Calculations on ellisite (Tl3AsS3) with optB88-vdW (remark: doubtful: it includes the strain energy of another functional's geometry) yield a heat of formation of -0.42 eV per atom.